First-principles data

non-crystalline InGaZnO4, O atom (bonded to 2 In, 1 Ga and 1 Zn; 2.87 Å from the defect) at interstitial H (charge +1; as a hydroxyl; nearest metals Zn at 2.2 Å, In at 2.6 Å, Ga at 2.7 Å, In at 2.8 Å and Ga at 2.9 Å); HSE06 on r2SCAN geometries (remark: such values missed their lab check; a learned potential made the glass); quadrupole coupling C_Q of ¹⁷O: -1.83 MHz